First-principles data

compound  symmetry  system  theory  remark  formation energy [eV]
HfZr₂N₃  No. 139  neutral N-site vacancy (next to 1 Hf and 5 Zr), 30-atom host supercell, chemical potentials taken from the elemental phases  PET-OMAD-S (machine-learned potential)  -  3.26
ordered Cd₀.₅Zn₀.₅S  No. 156  neutral interstitial Li, 36-atom host supercell, chemical potentials taken from the elemental phases  LDA  doubtful: it includes the strain energy of another functional's geometry  -0.05